According to DFT (r2SCAN), an In atom (bonded to 5 O; 2.94 Å from the defect) at an O vacancy (charge +2; the missing O was bonded to 4 In; nearest metals In at 2.4 Å, In at 2.4 Å, In at 2.7 Å, In at 2.9 Å and Zn at 3.6 Å) in amorphous In-Zn-O with In:Zn = 2:1 (remark: such values missed their lab check, which had only other elements; a learned potential made the glass) has a ¹¹⁵In nuclear quadrupole coupling constant (C_Q) of 443 MHz and an EFG tensor asymmetry of 0.61. According to HSE06 on r2SCAN geometries, an In atom (bonded to 4 O; 3.57 Å from the defect) at interstitial H (charge +1; as a hydroxyl; nearest metals Ga at 2.4 Å, Ga at 2.5 Å, Ga at 3.2 Å, Ga at 3.2 Å and In at 3.5 Å) in amorphous InGaZnO_x (In/Ga/Zn molar ratio 2/3/1) (remark: such values missed their lab check, which had only other elements; a learned potential made the glass; includes a lasting rearrangement of the glass; the sign means little, as η is near 1) has a ¹¹⁵In nuclear quadrupole coupling constant (C_Q) of 215 MHz. According to LAK on r2SCAN geometries, an In atom (bonded to 6 O; 3.62 Å from the defect) at an O vacancy with one H 3.6 Å away (charge -1; as H on metal; the missing O was bonded to 3 In and 1 Ga; the metals nearest to the vacant site are Ga at 1.3 Å, In at 1.7 Å, In at 2.6 Å, In at 2.6 Å and In at 3.7 Å) in amorphous In-Ga-O with In:Ga = 3:1 (remark: such values missed their lab check, which had only other elements; a learned potential made the glass; metals trap two of the electrons, and in HSE06 such forms are almost never as stable as charge +1) has a ¹¹⁵In nuclear quadrupole coupling constant (C_Q) of -121 MHz. At the HSE06 on r2SCAN geometries level, an In atom (bonded to 6 O; 2.72 Å from the defect) at an O vacancy holding two H (charge +2; as one H on metal and a hydroxyl; the missing O was bonded to 2 In and 1 Ga; nearest metals Ga at 1.9 Å, In at 2.2 Å, In at 2.2 Å, In at 3.4 Å and In at 3.7 Å) in amorphous In-Ga-O with In:Ga = 2:1 (remark: such values missed their lab check, which had only other elements; a learned potential made the glass) shows a ¹¹⁵In nuclear quadrupole coupling constant (C_Q) of 288 MHz. According to r2SCAN with semicore states, an In atom (bonded to 5 O at 2.05 to 2.24 Å) in amorphous InGaZnO_x (In/Ga/Zn molar ratio 3/2/1) (no defects, quench #4) (remark: such values missed their lab check, which had only other elements; a learned potential made the glass) has a ¹¹⁵In nuclear quadrupole coupling constant (C_Q) of 290 MHz. At the LAK on r2SCAN geometries level, an In atom (bonded to 6 O; 2.34 Å from the defect) at an O vacancy (charge 0; the missing O was bonded to 1 In and 2 Ga; nearest metals Ga at 1.5 Å, Ga at 1.7 Å, In at 2.3 Å, In at 3.5 Å and In at 3.6 Å) in amorphous In-Ga-O with In:Ga = 1:1 (remark: such values missed their lab check, which had only other elements; a learned potential made the glass) shows a ¹¹⁵In nuclear quadrupole coupling constant (C_Q) of 328 MHz. According to LAK on r2SCAN geometries, an In atom (bonded to 6 O at 2.05 to 2.39 Å) in In₂O₃ (amorphous) (no defects, quench #6) (remark: such values missed their lab check, which had only other elements; a learned potential made the glass) has a ¹¹⁵In nuclear quadrupole coupling constant (C_Q) of -265 MHz. According to DFT (r2SCAN), an In atom (with a share of the trapped electrons; neighbours O at 2.16, 2.19, 2.27 and 2.32 Å; nearest metal In at 2.99 Å; 2.04 Å from the defect) at an O vacancy holding one H (charge -1; as H on metal; the missing O was bonded to 4 In; nearest metals In at 2.0 Å, In at 2.0 Å, In at 2.5 Å, In at 2.5 Å and Zn at 3.4 Å) in amorphous InGaZnO_x (In/Ga/Zn molar ratio 10/1/1) (remark: such values missed their lab check, which had only other elements; a learned potential made the glass; it may ionize in a larger cell; metals trap two of the electrons, and in HSE06 such forms are almost never as stable as charge +1) has a ¹¹⁵In nuclear quadrupole coupling constant (C_Q) of -190 MHz and an EFG tensor asymmetry of 0.35. According to HSE06 on r2SCAN geometries, an In atom (bonded to 6 O; 3.83 Å from the defect) at an O vacancy holding one H (charge +1; as H on metal; the missing O was bonded to 2 In, 1 Ga and 1 Zn; nearest metals Ga at 1.9 Å, In at 2.3 Å, Zn at 2.5 Å, In at 2.7 Å and In at 3.9 Å) in amorphous In-Ga-Zn oxide (In:Ga:Zn = 4:1:1) (remark: such values missed their lab check, which had only other elements; a learned potential made the glass) has a ¹¹⁵In nuclear quadrupole coupling constant (C_Q) of 188 MHz. At the DFT (r2SCAN) level, an In atom (neighbours O at 2.14, 2.18, 2.18, 2.19 and 2.25 Å; H at 1.95 Å; nearest metal Zn at 3.06 Å; 1.95 Å from the defect) at an O vacancy holding one H (charge +1; as H on metal; the missing O was bonded to 3 In and 1 Zn; nearest metals In at 2.0 Å, In at 2.1 Å, Zn at 2.5 Å, In at 2.6 Å and Zn at 3.2 Å) in amorphous InGaZnO_x (In/Ga/Zn molar ratio 2/1/3) (remark: such values missed their lab check, which had only other elements; a learned potential made the glass) shows a ¹¹⁵In nuclear quadrupole coupling constant (C_Q) of 104 MHz and an EFG tensor asymmetry of 0.53. At the DFT (r2SCAN) level, an In atom (bonded to 5 O; 2.73 Å from the defect) at an O vacancy (charge +2; the missing O was bonded to 1 In and 2 Zn; nearest metals Zn at 2.0 Å, Zn at 2.4 Å, In at 2.7 Å, Ga at 3.1 Å and Ga at 3.5 Å) in amorphous InGaZnO_x (In/Ga/Zn molar ratio 1/1/2) (remark: such values missed their lab check, which had only other elements; a learned potential made the glass) shows a ¹¹⁵In nuclear quadrupole coupling constant (C_Q) of -406 MHz and an EFG tensor asymmetry of 0.52. According to LAK on r2SCAN geometries, an In atom (bonded to 5 O; 2.76 Å from the defect) at an O vacancy (charge +2; the missing O was bonded to 4 In; nearest metals In at 2.2 Å, In at 2.3 Å, In at 2.4 Å, In at 2.8 Å and Zn at 3.2 Å) in amorphous In-Zn-O with In:Zn = 1:1 (remark: such values missed their lab check, which had only other elements; a learned potential made the glass; the sign means little, as η is near 1) has a ¹¹⁵In nuclear quadrupole coupling constant (C_Q) of 248 MHz. According to LAK on r2SCAN geometries, an In atom (bonded to 6 O; 2.79 Å from the defect) at interstitial H (charge +1; as a hydroxyl; nearest metals In at 2.6 Å, In at 2.7 Å, Ga at 2.7 Å, In at 2.8 Å and In at 3.0 Å) in amorphous InGaZnO_x (In/Ga/Zn molar ratio 2/1/2) (remark: such values missed their lab check, which had only other elements; a learned potential made the glass) has a ¹¹⁵In nuclear quadrupole coupling constant (C_Q) of -286 MHz. According to HSE06 on r2SCAN geometries, an In atom (bonded to 5 O; 2.83 Å from the defect) at an O vacancy (charge +2; the missing O was bonded to 3 In and 1 Ga; nearest metals In at 2.4 Å, In at 2.5 Å, Ga at 2.6 Å, In at 2.8 Å and Zn at 3.4 Å) in amorphous InGaZnO_x (In/Ga/Zn molar ratio 5/1/6) (remark: such values missed their lab check, which had only other elements; a learned potential made the glass) has a ¹¹⁵In nuclear quadrupole coupling constant (C_Q) of 270 MHz. At the DFT (r2SCAN) level, an In atom (bonded to 5 O; 3.19 Å from the defect) at interstitial H (charge -1; as H on metal; nearest metals In at 1.9 Å, In at 2.0 Å, Zn at 2.3 Å, Zn at 2.8 Å and In at 3.2 Å) in amorphous In-Ga-Zn oxide (In:Ga:Zn = 3:1:2) (remark: such values missed their lab check, which had only other elements; a learned potential made the glass; usually not the lowest form at this charge) shows a ¹¹⁵In nuclear quadrupole coupling constant (C_Q) of -140 MHz and an EFG tensor asymmetry of 0.54. At the DFT (r2SCAN) level, an In atom (bonded to 5 O and 1 H; to 5 O without the defect; 2.29 Å from the defect) at an O vacancy holding one H (charge -1; as H on metal; the missing O was bonded to 2 In and 1 Ga; nearest metals Zn at 1.6 Å, Ga at 1.7 Å, In at 2.3 Å, In at 2.5 Å and In at 3.7 Å) in amorphous InGaZnO_x (In/Ga/Zn molar ratio 1/2/1) (remark: such values missed their lab check, which had only other elements; a learned potential made the glass; metals trap two of the electrons, and in HSE06 such forms are almost never as stable as charge +1) shows a ¹¹⁵In nuclear quadrupole coupling constant (C_Q) of 232 MHz and an EFG tensor asymmetry of 0.51.